* Mo(110)-(2×1)-O (θ = 1/2, 3-fold hollow sites), surface Mo atom (bonded to O and 10 Mo, and to O of the adsorbate; 1.1 Å below the adsorbate-free surface's top heavy atom; one of 2 alike) beside intact adsorbed hexafluoroacetylacetone (enol), areal coverage of 0.89 per square nanometer: r²SCAN on r²SCAN+rVV10 geometries (remark: at best metastable, as a reacted form is lower) Bader atomic charge q(Mo) in the electronic ground state 0.53 e, Bader charge on Mo in the core-hole state, including the charge of the hole 0.10 e, initial-state Mo 3d5/2 CLS range over like atoms (max − min) 0.08 eV